Compound, Case, Theory, Remark, "Neodymium segregation energy relative to the mid-slab position, negative values favorable [eV per Nd]"
vacuum-separated Hf0.5Zr0.5O2 (001) slab containing 6 cation planes and constructed from the non-centrosymmetric orthorhombic structure (space group Pca2_1), "polarization along c, alternating Hf and Zr planes, 1×2 surface cell, 2 × (OH⁻ on +P, H⁺ on −P), 2 Nd on Hf sites and 1 O vacancy per 53 Å² cell, dopants in the surface cation layer on the −P side", LDA on r2SCAN+rVV10 geometries, the same calculation in r2SCAN+rVV10 missed its lab check; the doped film is only metastable with the dopants in the middle; includes a rearrangement of a face with the dopants in the middle, -0.507